Computed values

Compound; Case; Theory; Remark; Specific surface energy (mean of both faces, relative to the crystal and free HCl at 0 K) [J/m^2]; ΔE vs. bulk m-phase (P21/c) and free HCl at 0 K [meV per cation]; Polymorph energy of the bulk from which the slab was cut, measured from the monoclinic (P21/c) bulk [meV per cation]; Average adsorption energy E_ads per HCl molecule, referenced to the clean slab (negative if favourable) [eV]
freestanding (110)-oriented HfO2 thin film 8 cation layers thick, cut from the ferroelectric orthorhombic Pca2_1 phase; polar c axis, coverage of 1 HCl per 36 Å² on each face; one-shot HSE06 on r²SCAN+rVV10 orbitals and geometries; not checked against measurements; 0.5; 217.8; 71.9; -2.640